- tetragonal Li2LaInO4 [I-42m]: r²SCAN cell volume per atom 12.5 A^3/atom
- wolframite-type MnReO4: r2SCAN+U cell volume per atom 11.4 A^3/atom